Q: What does DFT-r2SCAN give for Co₂FeGa₃ (space group P4/mmm, tetragonal) (+1% biaxial strain parallel to (001))?
A: The magnetic moment is 0.45 Bohr magnetons per atom.

Task: estimate the DFT-r2SCAN result for TaAl3 (space group Fm-3m).
Answer: density of electronic states g(E) within roughly 0.2 eV on either side of the Fermi level 0.906 states/eV per atom and mean carrier speed at the Fermi energy 3.946 10⁵ m/s

Task: estimate the PET-OMat-S (machine-learned potential) result for BaGd2S3 (space group C2/m).
Answer: Voigt–Reuss–Hill shear modulus 37.20 GPa, isotropic Young's modulus in the Voigt–Reuss–Hill (VRH) scheme 93.67 GPa, largest normal-mode wavenumber at the simulation cell's Brillouin-zone center 259.2 1/cm, Poisson's ratio (Voigt–Reuss–Hill average) 0.259, longitudinal acoustic velocity (polycrystalline average) 4.351 km s⁻¹ and transverse wave speed c_T in a polycrystalline solid 2.482 km s⁻¹

Task: estimate the LAK result for BeHg₂PbTe₄ (space group R3m, rhombohedral).
Answer: hole effective mass (harmonic mean over directions) 0.230 m_0